Mg4As7P [P1, no. 1] was studied in vdW-DF-cx (remark: doubtful: it includes the strain energy of another functional's geometry), where its alloy formation enthalpy from the Pna21 parent compounds MgP2 and MgAs2 equals 8.706 meV/atom.